Ni7GaAs2 (space group I4/mmm), Si_{As}, 1 in every 10 substituted by GGA-PBEsol => substitution energy E_sub -0.57 eV
Hf3Pt2PdZnIn2 (space group Amm2), (010) surface plane, film thickness 12.9 Å by r²SCAN+SOC (remark: doubtful: it includes the strain energy of another functional's geometry) => surface energy γ 1.80 J/m2